Simulation summary

When the etch step (*O)3SiF + Cl(g) → (*O)2SiClF + *O• (Cl• breaking the Si-O back bond, from the Si side) on amorphous SiO2 with 4.1 F per nm² (at a site where one Si atom starts bonded to F at 1.56, O at 1.61, O at 1.62, O at 1.63 Å, 1.45 nm² cell) is calculated with r²SCAN+rVV10 (remark: one patch of a glass that a learned potential made; one site of one small amorphous model; the surface is metastable, as it has a lower form), the zero-point vibrational energy correction to the barrier from the adsorbed state is -0.03 eV.